Formula	Theory	Remark	Bond dissociation energy D_0 [eV]
bond scission in a free Sn(OH)$_4$ molecule to form Sn(OH)$_3$ and OH	B2GP-PLYP-D3(BJ)//ωB97X-D3(BJ)	not checked against measurements	3.74